Computed values

We ran r²SCAN, from the optical spectrum on trigonal Mg5Ti2Si2C (P-3m1) and found that its plasma energy of the free electrons is 4.57 eV. We ran r²SCAN, from the optical spectrum on hexagonal YMgAl (P-62m) (wavelength: 532, thickness: 10) and found that its plasma energy of the free electrons is 1.81 eV.